First-principles data

| formula | space group | case | functional | remark | result |
|---|---|---|---|---|---|
| GaAl3P4 | P-43m, no. 215 | As dopant on an Al site, atomically ordered alloy | r²SCAN with HSE06 band edges | - | highest stable charge 2 e; lowest stable charge 0.00 e |
| (Si, Ce) co-doped monoclinic Hf0.5Zr0.5O2 (P21/c) with 6.25% Si and 6.25% Ce on the cation sites | - | zero pressure, one Hf14Zr14Si2Ce2O64 SQS | r2SCAN | not checked against measurements; the monoclinic phase is strongly distorted | shortest edge of the pseudocubic cell 5.148 Å; middle edge of the pseudocubic cell 5.151 Å; longest edge of the pseudocubic cell 5.391 Å |
| LaCl3(10-10) | - | ligand transfer Cl* + Zn(C2H5)2 → C2H5* + ZnCl(C2H5), which hands C2H5 to a top La atom (originally bonded to 8 Cl), 1.96 nm² cell | transition-state theory on ωB97M-V//r²SCAN+rVV10 | r2SCAN+rVV10 missed its lab check on barriers; a lower path may exist; the products lie above the transition state | log10 of the rate of crossing the barrier in s⁻¹ (from the gas at 1 Torr, per free site, 150 °C) -6.2; log10 of the rate of crossing the barrier in s⁻¹ (from the gas at 1 Torr, per free site, 250 °C) -4.8; log10 of the rate of crossing the barrier in s⁻¹ (from the gas at 1 Torr, per free site, 350 °C) -3.9; log10 of the rate constant of crossing the barrier in s⁻¹ (from the adsorbed state, 150 °C) -4.5; log10 of the rate constant of crossing the barrier in s⁻¹ (from the adsorbed state, 250 °C) -1.1; log10 of the rate constant of crossing the barrier in s⁻¹ (from the adsorbed state, 350 °C) 1.2 |
| O interstitial near the amorphous HfO2/amorphous InGaZn4O7 interface | - | 2.4 Å past interface 1 into the amorphous HfO2, for q = +2 bound to 3 Hf + 1 O, for q = -2 bound to 4 Hf, E_F at the a-InGaZn4O7 valence-band edge, reference O2 molecules | HISS | one site in one model; includes a wider rearrangement of the stack; the defect moves or rebonds away from this site; not converged with the cell's size; not checked against measurements | formation energy (charge -1) 4.18 eV; formation energy (charge -2) 5.96 eV |
| InGaZnO4 (R3m) with La on 6.25% of the Zn sites (7.7×10²⁰ cm⁻³) | - | crystal with Ga and Zn in separate layers, periodic array of neutral dopants, at the undoped r2SCAN lattice, no spin-orbit coupling | TASK on r²SCAN geometries | not checked against measurements | band velocity relative to the undoped band's (corrected for the array's band folding, at the Fermi surface) 0.99; spectral weight kept by the unfolded band (at the Fermi surface) 97 %; share of the band on La (at the Fermi surface) 0.5 %; share of the band on the replaced atom before doping (at the Fermi surface) 0.5 % |
| amorphous Ga-Zn oxide (Ga:Zn = 1:5) | - | O atom (bonded to 4 Zn at 1.92 to 2.03 Å), defect-free, quenched sample 6 | LAK on r²SCAN geometries | such values missed their lab check; a learned potential made the glass | quadrupole coupling C_Q of ¹⁷O -0.90 MHz |
| normal-density SiO2 continuous random network generated by bond switching | - | reaction Si-O + HBr → Si-Br + H-O of one molecule with one Si-O bond, min. found across such bonds | r²SCAN+rVV10 | barely checked against measurements; the glass is a bond-switching model; probably about 0.2 eV too low, to judge by coupled cluster on molecules; the attacked bond doesn't fully break | transition-state energy (relative to the free gas and the empty glass) 0.58 eV |
| H/Si0.5Ge0.5(100)-(2×1) with two H per dimer, one on each atom | - | Sn atom (in C6H18N3Sn; bonded to 3 N, and to Si of the surface) of the adsorbed product of the step Si-H* + Sn(NMe2)4 → Si-Sn(NMe2)3* + HNMe2, coverage = 0.82/nm2 | PBEsol ΔSCF on r²SCAN+rVV10 geometries | its lab check passed, but had no case like this; one random arrangement of the alloy; its calibration, in a metal, may not carry over; the product may have lower forms | core-level Sn 3d5/2 binding energy (from the vacuum level of the adsorbate-free surface, calibrated to one measured line) 490.01 eV |
| the aqueous oxidation of the Ge-Ge bond of GeH(GeH3)(OH)-GeH3 (a cluster model of germanium) by H2SO5 | - | 3 further explicit waters, etchant at 1 mol/L, its parts already together, an alternative to the lowest path found, one-step oxidation | r²SCAN-D4/SMD//B3LYP-D4 | this method missed its lab check; ωB97M-V's barriers for Ge and SiGe are far above those from measured etch rates | Gibbs energy barrier at 25 °C (largest rise from the reactants or any minimum reached first) 53.0 kJ/mol |
| S-decorated V_O near the interface of SiO2 on the polar faces of 4H-polytype SiC | - | 0.9 Å into a-SiO2 from interface 1, SiO2/4H-SiC(0001) (Si face) | r2SCAN | one site in one model; its rebonding leaves an atom further out short of a bond; not checked against measurements | binding energy (positive if bound) relative to a free S atom (charge +2 before and after) 2.45 eV |
| hydroxylated monoclinic HfO2(-111) surface bearing 2.3 terminal OH, 2.3 bridging OH and 2.3 H2O per nm² | - | reaction O-H* + BCl3 → O-BCl2* + HCl (first ligand exchange), lateral cell size 1.31 nm² | r²SCAN+rVV10 | other bonds change too | H-Cl distance at the transition state (a bond that the reaction forms) 1.96 Å; B-O distance at the transition state (a bond that the reaction forms) 1.38 Å; O-H distance at the transition state (a bond that the reaction breaks) 1.01 Å; B-Cl distance at the transition state (a bond that the reaction breaks) 2.73 Å; lower bound on the transition state's imaginary frequency 202 cm-1 |
| a-In–Ga–Zn–O with cation ratio In:Ga:Zn = 5:1:6 | - | In atom (bonded to 5 O; 3.55 Å from the defect) at interstitial H (charge -1; as H on metal; nearest metals In at 1.8 Å, In at 1.9 Å, In at 2.8 Å, Ga at 3.1 Å and In at 3.5 Å) | HSE06 on r²SCAN geometries | such values missed their lab check, which had only other elements; a learned potential made the glass; usually not the lowest form at this charge; includes a lasting rearrangement of the glass; the sign means little, as η is near 1 | quadrupole coupling C_Q of ¹¹⁵In -202 MHz |
| one tantalum atom replacing a host atom 4.0 Å beneath the (0001) face of ferromagnetic cobalt | - | - | rev-vdW-DF2 | this method missed its lab check on pure metals | substitution energy (Ta taken from solid Ta, Co returned to ferromagnetic solid Co) 0.00 eV |
| beta-gallium(III) oxide | - | S dopant on an O site, O site surrounded by 3 Ga atoms averaging 1.91 Å away, m_tot(q = +4) = 0 μB, m_tot(q = +3) = 1 μB, q = +4 not in its ground-state configuration | HSE06 | it has rearranged away from the named sites; the same atoms are lower as another defect; a lower electronic state was found; one charge is never the lowest (negative U); from an extrapolated curve; such values missed their lab check | relaxation energy (charge +3, from the geometry of charge +4) 2.56 eV |
| InAl3As4 | P-43m, no. 215 | Ta dopant on an Al site, atomically ordered alloy | r2SCAN | - | Bader charge of the Ta atom (defect charge +2) 1.61 e; Bader charge of the Ta atom (defect charge +1) 1.47 e; Bader charge of the Ta atom (defect charge 0) 1.29 e |
| elementary step *SiI3N(CH3)2 → *SiI2N(CH3)2 + *I on tetragonal-phase MoSi2(110) with mixed Mo/Si termination | - | - | rev-vdW-DF2 | not checked against measurements; an adsorbate has partly split | reaction energy (each species adsorbed separately) -1.05 eV |
| amorphous In-Zn oxide (In:Zn = 1:1) | - | O atom (bonded to 2 In and 2 Zn at 2.00 to 2.21 Å), defect-free, quenched sample 5 | LAK on r²SCAN geometries | such values missed their lab check; a learned potential made the glass | quadrupole coupling C_Q of ¹⁷O 1.18 MHz |
| indium gallium oxide (amorphous, 2 In per 1 Ga) | - | O atom (bonded to 2 In and 1 Ga; 3.78 Å from the defect) at an O vacancy (charge 0; the missing O was bonded to 3 In; nearest metals In at 1.7 Å, In at 2.0 Å, In at 2.2 Å, In at 3.2 Å and In at 3.3 Å) | r2SCAN | such values missed their lab check; a learned potential made the glass | quadrupole coupling C_Q of ¹⁷O 5.03 MHz; field-gradient asymmetry η 0.39 |
| oxygen vacancy near the interface of (110)-oriented GaAs with HfO2 | - | d = 2.0 Å from interface 1 (upper GaAs(110)/a-HfO2 interface) into amorphous HfO2, coordinated by 3 Hf | r2SCAN | one site in one model; a lower structure may be missing; the same calculation in HSE06 missed its lab check | transition level above valence band of GaAs (+2/+1) 0.04 eV |
| YAG (yttrium aluminum garnet) | - | Pd dopant on an Al site, Wyckoff 16a site, 6-fold coordinated by O, mean neighbour distance 1.92 Å | DD-RSH-CAM | - | emission width at 300 K (electron capture at charge 0) 0.88 eV |
| the aqueous equilibrium [Sc(H3SiO4)(H2O)5]²⁺ + H3SiO4⁻ ⇌ [Sc(H3SiO4)2(H2O)4]⁺ + H2O | - | ligand, in any protonation state: silicate | PBE0-D3(BJ)/SMD//B3LYP-D4 with no outer waters | the same calculation in ωB97M-V/SMD missed its lab check; the method's mean absolute error on like measurements is 10.0 log units | log10 of the binding constant at 25 °C 15.9 |
| reconstructed amorphous InGaZnO4 with OH, plus 5.2 HF per nm² | - | recoil ejection of Zn(OH2) from the surface, Zn at z_top − 2.09 Å (z_top = highest atom), Zn(OH2) kicked as one unit along the outward normal, bonded to the surface via 2 Zn-O and 2 Zn-F, A = 1.16 nm², T = 0 K | HSE06 on r²SCAN geometries | not checked against measurements; a learned potential made the glass | frozen-atom removal energy (to take neutral Zn(OH2) far away with every atom frozen) 10.09 eV |
| complexation equilibrium [VO(H2O)5]²⁺ + C4H4O6²⁻ ⇌ [VO(C4H4O6)(H2O)3] + 2 H2O in water | - | ligand, in any protonation state: L-tartrate | r²SCAN-D4/SMD//B3LYP-D4 with 12 explicit outer waters | the same calculation in ωB97M-V/SMD missed its lab check; the method's mean absolute error on like measurements is 2.9 log units; a structure keeps a stray imaginary mode | log10 of the binding constant at 25 °C 10.2 |
| reaction TiCpCl3* → Ti(cyclo[CCHCHCHCH])Cl3* + H* on Al-terminated Al3Ti(110) precovered with 17.1 H per nm² | - | lateral cell area: 1.4 nm² | rev-vdW-DF2 | the surface itself rearranges; the layer rearranges into a higher form than its reference, and a lower one may exist; the search may have missed a lower arrangement of the layer | C-H distance in the transition state (breaking bond) 1.46 Å; magnitude of the transition state's imaginary frequency (rigid slab) 1101 cm-1; net Bader charge on the adsorbate in the transition state -1.78 e; zero-point correction to the forward barrier -0.21 eV |
| reaction Ru(tmm)(CO)3* → Ru(tmm)(CO)2* + CO* on Ru(0001) precovered with 7.5 CO per nm² | - | 1.59 nm² cell, tmm: trimethylenemethane | harmonic transition-state theory on RPBE//rev-vdW-DF2 | an earlier saddle may be higher; may be too fast, as any rise to the separated fragments isn't counted | log10 of the reaction probability per collision from the gas (300 °C, if the layer doesn't block it) -19.4 |
| tantalum disilicide | P6222, no. 180 | C at a vacancy trap on the Ta sublattice | r²SCAN+rVV10 on rescaled r²SCAN geometries | not checked against measurements | log10 of the vacancies per host atom needed to trap half of the C (100 °C) -15.8; log10 of the vacancies per host atom needed to trap half of the C (400 °C) -9.2; log10 of the vacancies per host atom needed to trap half of the C (800 °C) -6.1 |
| interstitial H in amorphous In-Si oxide (In:Si = 5:1) | - | 155-atom sample no. 4 | r2SCAN | a learned potential made the glass; not checked against measurements; the RPA puts such levels lower in energy | transition level below conduction band (+1/-1, between each charge's most stable site, counting only the hydride at -1) -1.21 eV |
| the gas-phase dissociation ZnMe(SiCl3) → Zn(SiCl3) + CH3 | - | - | CCSD(T)//ωB97X-D3(BJ) | not checked against measurements | bond dissociation energy at 0 K 3.12 eV |
| chlorine incorporated in place of oxygen in an amorphous oxide of In, Ga and Zn in the atomic ratio 2:2:1 | - | site-averaged value | DD-PBE0 + transition-state theory with r²SCAN prefactors | a learned potential made the glass; not checked against measurements; a lower hop is often missed; one hop doesn't show how mobile it is | log10 of the lowest-barrier hop's rate per second (charge +1, Cl moves to another place, at 100 °C) -2.7; log10 of the lowest-barrier hop's rate per second (charge +1, Cl moves to another place, at 250 °C) 2.0; log10 of the lowest-barrier hop's rate per second (charge +1, Cl moves to another place, at 400 °C) 4.5 |
| gas-phase dissociative ionization e⁻ + MnCp(CO)(PF3) → MnCp(PF3) + CO⁺ + 2 e⁻ | - | - | r²SCAN-D4//ωB97X-D3(BJ) | not checked against measurements; a ground state's spin is unsure | thermochemical threshold energy at 0 K 15.62 eV |
| aluminum vacancy near the interface of (0001)-oriented Al0.25Ga0.75N with Al2O3 | - | depth 4.1 Å in Al0.25Ga0.75N, interface 2 = N-polar (000-1) Al0.25Ga0.75N meeting Al2O3, 4 N nearest neighbours | HSE06 | one site in one model; a metastable level; a broken-symmetry spin state; this method missed its lab check | vertical level above valence band of Al0.25Ga0.75N (charge +1 to 0) 1.31 eV; relaxation energy after the vertical transition (charge +1 to 0) 0.43 eV; vertical level above valence band of Al0.25Ga0.75N (charge 0 to +1) 0.37 eV; relaxation energy after the vertical transition (charge 0 to +1) 0.51 eV; mass-weighted displacement ΔQ between the charge states (+1/0) 1.7 amu^½ Å |
| ScCp2Cl adsorbed on Al/Sc-terminated Al3Sc(111) precovered with 6.9 CH3 per nm² | - | lateral cell area: 2.03 nm² | optB88-vdW//rev-vdW-DF2 | the same calculation in rev-vdW-DF2 missed its lab check on clean surfaces | adsorption energy (negative if bound) -1.00 eV |